DFT results

We ran AM05 on nitrogen substituting for oxygen (site 2 of 6) in orthorhombic ordered Hf0.75Zr0.25O2 (No. 25) (12.5% N) (remark: doubtful: the moment doesn't fit the electron count, so bands are partly filled on this k-mesh) and found that its calculated widest gap near the Fermi level is 2.966 eV and its calculated gap between filled and empty levels is 0.000 eV. When gold substituting for zinc (next to 3 S and 1 Se) in trigonal Zn2CdS2Se (No. 156) (1 in 8) is calculated with WC (remark: doubtful: it includes the strain energy of another functional's geometry), the substitution energy is 2.35 eV. When Mg4SnSiO8 (F-43m) is calculated with GGA-PBEsol, the static dielectric constant is 9.5. We ran GGA-PBE on the (001) surface of InAlO3 (C2/m) (11.7 Å film) and found that its surface energy is 1.37 J/m2. We ran r2SCAN+D3(BJ) on aluminum substituting for germanium in hexagonal ordered Ge0.5Si0.5C (No. 187) (1 in 9) and found that its substitution energy is 0.40 eV. When neutral boron at an interstitial site in AuBe5-type Cu5Zr (24-atom cell, Zr-rich) is calculated with DFT-LDA (remark: doubtful: it includes the strain energy of another functional's geometry), the formation energy is 1.03 eV. We ran GGA-PBE on NbRu2Al (P4/mmm) and found that its bulk modulus is 222 GPa. When neutral copper at an interstitial site in trigonal WSiC2 (No. 156) (36-atom cell) is calculated with GGA-PBEsol, the largest shift of a host atom is 1.124 Å.